Calculated properties

Within ωB97M-V//r²SCAN+rVV10 with a CCSD(T) cluster correction, the etch step (*N)2(*NH)SiF + HF(g) → (*N)2SiF2···*NH2 (HF adding across the Si-N back bond (to *NH), with a neighbouring group of the surface as the proton's relay) on β-Si3N4(0001) surface with 6.0 NH2 and 6.0 NH groups per nm² (lateral cell area of 1.50 nm²) (remark: r2SCAN+rVV10 missed its lab check on barriers; a higher saddle may lie on the way; other bonds change too) is found to have an intrinsic barrier from the adsorbed state of 1.49 eV and an ETS relative to the separated reactants of 0.85 eV.